Si(CH3)(OH)2–NHSiH3 + H2O (aqueous Si–N cleavage assisted by NH3, SiCN cluster model), with 3 extra explicit water molecules and 1 M etchant, via an associative route | B3LYP-D4/C-PCM (remark: this method missed its lab check; ωB97M-V's Si-N barriers are far below those from measured etch rates) | Gibbs energy rise at 25 °C (between the two points that set ωB97M-V's barrier): 89.1 kJ/mol
Ga-Zn-O in the amorphous phase (Ga:Zn at. ratio 1:5), Zn atom (neighbours O at 1.92, 1.97, 1.99 and 2.04 Å; nearest metal Ga at 2.87 Å; 5.03 Å from the defect) at an O vacancy holding one H (charge 0; as H on metal; the missing O was bonded to 1 Ga and 2 Zn; nearest metals Ga at 1.8 Å, Zn at 1.9 Å, Zn at 1.9 Å, Zn at 3.2 Å and Zn at 3.3 Å) | r2SCAN meta-GGA (remark: a learned potential made the glass; it may ionize in a larger cell; this form is never the stable one in HSE06) | net s spin on the atom (in its PAW sphere): 0.004 electrons | net p spin on the atom (in its PAW sphere): 0.002 electrons | net d spin on the atom (in its PAW sphere): 0.002 electrons
pristine Pd(111), surface Pd atom (bonded to 9 Pd, and to C and Ru of the adsorbate; 0.1 Å above the adsorbate-free surface's top heavy atom) beside intact adsorbed Ru(EtCp)2, surface coverage 0.95 nm⁻² | r²SCAN on r²SCAN+rVV10 geometries (remark: partly dissociated, with a bond stretched by over 18%) | Bader charge of Pd (ground state): 0.01 e | Bader charge of Pd (with the core hole, counting its charge): 0.21 e
rutile GeO2 (space group P42/mnm), Pt on Ge's site, charge 0, atom: O with 2 Ge at 1.86 to 1.89 Å and 1 Pt at 1.98 Å, 2.0 Å from the defect | HSE06 ΔSCF on r²SCAN geometries (remark: such values missed their lab check) | core-level O 1s binding-energy shift (relative to the perfect crystal): 0.03 eV
reaction Ir(EtCp)(chd)* → Ir(chd)* + (EtCp)* on Ir(211) precovered with 1.6 (EtCp) per nm², 1.82 nm² cell, chd: 1,3-cyclohexadiene | optB88-vdW//rev-vdW-DF2 (remark: the same calculation in rev-vdW-DF2 missed its lab check on clean surfaces' barriers; the barrier may be far too high, as the path may not begin at the reactant's lowest pose) | energy of the transition state relative to the gas-phase reactant: -2.05 eV
3C-SiC (space group F-43m), interstitial H next to interstitial H, 3C polytype, charge 0, Cs symmetry, local vibrational mode: the highest of 5, mainly a stretch of C-H | r2SCAN meta-GGA (remark: rough, as the stretch pulls hard on its neighbours) | isotope shift of the harmonic wavenumber (D in place of H at both of the defect's H): -890.0 cm-1 | harmonic H/D wavenumber ratio (D in place of H at both of the defect's H): 1.376 | isotope shift of the harmonic wavenumber (¹³C in place of ¹²C at a C 1.08 Å from the defect's H): -6.6 cm-1
orthorhombic palladium monosilicide (space group Pnma), Cl at a vacancy of Si near Si on Pd's site | RPBE (remark: not checked against measurements) | formation energy relative to that of off-center Cl on Pd's site: -0.52 eV
beta-gallium oxide (space group C2/m), Al–vacancy defect pair (AlGa–VO), Ga site with 6 O neighbours at a mean 2.00 Å and O site with 3 Ga neighbours at a mean 1.87 Å, magnetic moment 1 μ_B at q = +1 and 0 μ_B at q = 0, metastable configuration at q = +1 | DD-r²SCAN (remark: one charge is never the lowest (negative U); the pair isn't bound at some charges; such values missed their lab check) | emission width at 0 K (electron capture at charge +1): 0.55 eV
pristine GaN(10-10), Al atom (in AlCl2; bonded to 2 Cl, and to 2 N and Ga of the surface) of reacted AlCl3 (split into AlCl2 (on Ga and N) and Cl (on Ga)), surface coverage 1.01 nm⁻² | HSE06 ΔSCF on r²SCAN+rVV10 geometries (remark: not checked against measurements; other products may be lower) | core-level Al 2p3/2 binding-energy shift (relative to Al bonded to 3 Cl in gaseous AlCl3): -2.96 eV
bare Cu2O(111), reaction InMe3 → InMe2* + Me* (dissociative adsorption), lateral cell size 1.24 nm² | r²SCAN+rVV10 (remark: the reference surface relaxed to a lower form; the surface rearranged as it relaxed) | zero-point correction to the transition-state energy (relative to the separated reactants): -0.05 eV | zero-point correction to the reaction energy (from the separated reactants to the product): 0.00 eV
clean m-HfO2(-111), N atom (in C2H6N; bonded to 2 C, and to Hf of the surface; N-C 1.47 Å, N-surface Hf 2.14 Å) of the adsorbed product of the step Hf(NMe2)3* → Hf(NMe2)2* + NMe2* (earlier: Hf(NMe2)4 dissociates at its bond to NMe2), surface coverage 0.76 nm⁻² | r²SCAN ΔSCF on r²SCAN+rVV10 geometries (remark: not checked against measurements; the product may have lower forms) | core-level N 1s binding-energy shift (relative to N bonded to 2 C and Hf in gaseous Hf(NMe2)4): 0.03 eV | initial-state part of the N 1s shift (relative to N bonded to 2 C and Hf in gaseous Hf(NMe2)4): 1.37 eV | final-state (screening) part of the N 1s shift (relative to N bonded to 2 C and Hf in gaseous Hf(NMe2)4): -1.34 eV
Ru(0001)/TiN(111)(3 atomic planes, N-terminated, rock salt)/Ru(0001), with hcp Ru on both sides, stack listed bottom to top, 9:7:9 surface unit cells, maximum strain 1.6%, twist between close-packed rows of successive crystals 19° then 19° | RPBE (remark: the same calculation in r2SCAN missed its lab check; an idealized interface) | work of adhesion (between the lower Ru and the TiN): 2.24 J/m²
amorphous mixed oxide of indium, gallium and zinc in the atomic proportions 1:2:1, Zn atom (bonded to 5 O; to 4 O without the defect; 3.97 Å from the defect) at an O vacancy (charge 0; the missing O was bonded to 1 In, 1 Ga and 1 Zn; nearest metals Ga at 1.6 Å, Zn at 1.8 Å, In at 2.5 Å, Zn at 3.2 Å and Ga at 3.3 Å) | r2SCAN meta-GGA (remark: such values missed their lab check; a learned potential made the glass) | quadrupole coupling C_Q of ⁶⁷Zn: -20.5 MHz | field-gradient asymmetry η: 0.88
amorphous phase of Si4O5N2, reaction Si-O + HBr → Si-Br + H-O of one molecule with one Si-O bond, at one typical 1.61 Å bond, attacked Si bonded to 3 O and 1 N, leaving O bonded to 2 Si at 149° to the bond, before the molecule arrives | r²SCAN+rVV10 (remark: a learned potential made the glass) | Bader charge of the attacked Si: 3.23 e | Bader charge of the leaving O: -1.64 e
amorphous In2O3 with an amorphous HfO2 overlayer, In atom (bonded to 5 O at 2.07 to 2.43 Å; 2.5 Å from the defect's centre; 3.1 Å into the amorphous In2O3 from the interface) at an O vacancy (charge +2; 1.3 Å into the amorphous In2O3 from the interface) in a stack | r²SCAN ΔSCF on HSE06 geometries (remark: atoms' shifts narrowly missed their lab check; one small model of the interface; includes a wider rearrangement of the stack) | core-level In 3d binding-energy shift (relative to the same atom without the defect): 0.67 eV
Si–O bond cleavage in SiF3-OGa(OH)2(H2O) (gallium silicate cluster model) by HF2⁻ in aqueous solution, with 3 extra explicit water molecules and 1 M etchant, via an associative route | r²SCAN-D4/SMD//B3LYP-D4 (remark: this method missed its lab check; includes the metal's uptake of water; the metal may hold too few waters; forms with a further bridge, which can be much lower, were left out) | Gibbs energy of the reactant complex relative to the separated reactants (25 °C): -20.7 kJ/mol | Gibbs energy of the first transition state relative to the separated reactants (Si-F forms and H transfer, 25 °C): -11.2 kJ/mol | Gibbs energy of the first intermediate relative to the separated reactants (adduct, 25 °C): -42.7 kJ/mol | Gibbs energy of the second intermediate relative to the separated reactants (adduct, 25 °C): -40.9 kJ/mol | Gibbs energy of the third transition state relative to the separated reactants (Si-F forms and H transfer, 25 °C): -26.5 kJ/mol | Gibbs energy of the third intermediate relative to the separated reactants (adduct, 25 °C): -72.6 kJ/mol